Simulation summary

(001) CuFe₂Ge₂ surface (space group Pmma, no. 51), terminated by half a plane of Cu over Fe by DFT-r2SCAN -> moment within spheres of topmost atoms (Fe) 2.84 μB
γ-CoV2O6 (space group P-1), (010) surface, ending in 3 O over V by r2SCAN+U -> moment within spheres of topmost atoms (Co) 2.50 μB
(101̄0) IrScCaO₆ surface (space group P3̄1c, no. 163), terminated by Sc (out of ScIrO₂) over 2 O, IrO₂ (out of ScIrO₂) and 2 O by DFT-r2SCAN -> moment within spheres of topmost atoms (Ir) 1.00 μB
V7Sn (space group I4/mmm), (101) surface, ending in half a plane of Sn over V by DFT-r2SCAN -> moment within spheres of topmost atoms (V) 1.72 μB
(001) IrEu₂LiO₆ surface (space group P2₁/c, no. 14), terminated by half a plane of Eu₂O₂ over 2 O, LiIr, 2 O, Eu₂O₂ and 2 O by DFT-r2SCAN -> moment within spheres of topmost atoms (Eu) 6.22 μB, moment within spheres of topmost atoms (Ir) 0.98 μB
CuAs2O6 (space group C2/c), (100) surface, ending in O over O, As and O by DFT-r2SCAN -> moment within spheres of topmost atoms (Cu) 0.68 μB
CoSnTeO6 (space group P-31c), (2-1-14) surface, ending in half a plane of O over half a plane of O and O by r2SCAN+U -> moment within spheres of topmost atoms (Co) 2.50 μB
(110) RuMn surface (space group Pm3̄m, no. 221), terminated by RuMn over RuMn by DFT-r2SCAN -> moment within spheres of topmost atoms (Mn) 3.83 μB
(110) CoSrGe₂O₆ surface (space group C2/c, no. 15), terminated by O over CoO by r2SCAN+U -> moment within spheres of topmost atoms (Co) 2.50 μB
(001) Rh₂UGe₂ surface (space group I4/mmm, no. 139), terminated by half a plane of U over Ge by DFT-r2SCAN -> moment within spheres of topmost atoms (U) 2.50 μB
(101̄0) Cu₂Pt₃Pd surface (space group P3̄m1, no. 164), terminated by PtCu over PdPt by DFT-r2SCAN -> moment within spheres of topmost atoms (Pd) 0.17 μB
(100) V₃SrO₇ surface (space group Pnma, no. 62), terminated by Sr over 2 O, O and 2 V by r2SCAN+U -> moment within spheres of topmost atoms (V) 0.70 μB